## dissociation of adsorbed AlH3Cl into adsorbed AlH3 and Cl on the Al/Ru-terminated RuAl(110) surface
RPBE//rev-vdW-DF2 results
remark: the saddle is mainly another motion than the bond's breaking
forward activation barrier from the adsorbed reactant: 0.17 eV

## the reaction CH3OH* → CH3* + OH* on Rh(211) precovered with 1.7 acac per nm², 1.78 nm² cell, acac: acetylacetonate
rev-vdW-DF2 results
remark: this method missed its lab check on clean surfaces' barriers
forward activation barrier from the adsorbed reactant: 1.63 eV
reverse E_a relative to isolated adsorbed products: 2.25 eV
apparent activation energy relative to the gas-phase reactant: 0.56 eV

## dissociation of adsorbed CHC(C)NH into adsorbed CHC(C)N and H on the Co/Si-terminated CoSi2(110) surface
rev-vdW-DF2 results
remark: this method missed its lab check
forward activation barrier from the adsorbed reactant: 0.99 eV

## Ni(CH2CHCH2)* dissociation to Ni* + CH2CHCH2* over Al-terminated Ni2Al3(10-11)
r²SCAN+rVV10//rev-vdW-DF2 results
remark: the same calculation in rev-vdW-DF2 missed its lab check
forward activation barrier from the adsorbed reactant: 1.11 eV

## reaction Ni(Me-amd)* → Ni* + Me-amd* on Si-terminated NiSi2(111) precovered with 5.2 Cl per nm², 1.15 nm² cell, Me-amd: N,N'-dimethylacetamidinate
optB88-vdW//rev-vdW-DF2 results
remark: the same calculation in rev-vdW-DF2 missed its lab check on clean surfaces' barriers
forward activation barrier from the adsorbed reactant: 1.50 eV
reverse E_a relative to isolated adsorbed products: 1.56 eV

## elementary step cyclo[C(CH3)(SiI2)CHCHCHCH]* → cyclo[C(CH3)(SiI)CHCHCHCH]* + I* on Si-terminated HfSi (210), axes b < c < a
RPBE//rev-vdW-DF2 results
remark: the top lies below the separated reactants or products
forward activation barrier from the adsorbed reactant: -0.27 eV

## loss of the acetylacetonate ligand from Ir(acac)(CO)2* to give Ir(CO)2* + acac* on Ir(211) bearing 7.7 preadsorbed O per nm², 1.82 nm² cell, acac: acetylacetonate
rev-vdW-DF2 results
remark: this method missed its lab check on clean surfaces' barriers; an adsorbed state may be short-lived; it may split as it lands
forward activation barrier from the adsorbed reactant: 0.74 eV

## reaction SiCl4* → SiCl3* + Cl* on Si-terminated IrSi(011) (axes b < a < c) precovered with 5.1 F per nm², 1.57 nm² of surface per periodic cell
r²SCAN+rVV10//rev-vdW-DF2 results
remark: the same calculation in rev-vdW-DF2 missed its lab check on clean surfaces' barriers; the barrier may be too high, as the path starts above the reactants' lowest state; the surface itself rearranges; the layer rearranges into a higher form than its reference, and a lower one may exist
forward activation barrier from the adsorbed reactant: 2.20 eV
apparent activation energy relative to the gas-phase reactant: 1.64 eV
transition-state destabilisation relative to the clean surface, both energies referenced to the gas (positive = less stable): 1.35 eV

## CH3C* dissociation to CH2C* and H* on NiSi(010) with mixed Ni/Si termination (indexed with b < a < c)
optB88-vdW//rev-vdW-DF2 results
remark: the same calculation in rev-vdW-DF2 missed its lab check
forward activation barrier from the adsorbed reactant: 0.66 eV

## CH2OH(ads) → CHOH(ads) + H(ads) on C54-TiSi2(131) (Si/Ti termination, a < b < c)
rev-vdW-DF2 results
remark: this method missed its lab check
forward activation barrier from the adsorbed reactant: 0.90 eV

## the reaction (CH3)2NNH2* → CH3N(CH2)NH2* + H* on Mo(110) precovered with 10.7 F per nm², 1.12 nm² cell
optB88-vdW//rev-vdW-DF2 results
remark: the same calculation in rev-vdW-DF2 missed its lab check on clean surfaces' barriers; the layer rearranges into a higher form than its reference, and a lower one may exist; the layer has a lower arrangement that the search missed; the barrier may be too high, as the path starts above the reactants' lowest state
forward activation barrier from the adsorbed reactant: 0.90 eV

## reaction SiHCl3* → SiCl3* + H* on Si-terminated PtSi(011) (axes b < a < c) precovered with 3.8 CH3 per nm², 1.58 nm² of surface per periodic cell
optB88-vdW//rev-vdW-DF2 results
remark: the same calculation in rev-vdW-DF2 missed its lab check on clean surfaces' barriers
forward activation barrier from the adsorbed reactant: 0.24 eV
apparent activation energy relative to the gas-phase reactant: -0.37 eV
transition-state destabilisation relative to the clean surface, both energies referenced to the gas (positive = less stable): -0.26 eV